First-principles data

HSE06 gives Zn on Al's site next to a vacancy of O in alpha-Al2O3 (R-3c) (charge +2, spin 1/2, about C1 symmetry, nucleus: Al with 6 O at 1.84 to 2.00 Å, 1.87 Å from the atom with the most spin) (remark: the isotropic part lacks core polarization) a ²⁷Al isotropic hyperfine coupling constant of -11.3 MHz and a ²⁷Al dipolar hyperfine coupling b (A_∥ = a_iso + 2b) of -0.43 MHz. DD-PBE0 on HSE06 geometries gives cobalt incorporated on the aluminum sublattice in wurtzite AlN (P63mc) (charge +1, spin 5/2, about C3v symmetry, nucleus: Al with 4 N at 1.88 to 1.92 Å, 3.13 Å from the atom with the most spin, mean of 6 alike) (remark: the isotropic part lacks core polarization) a ²⁷Al isotropic hyperfine coupling constant of 1.19 MHz and a ²⁷Al dipolar hyperfine coupling b (A_∥ = a_iso + 2b) of 0.82 MHz.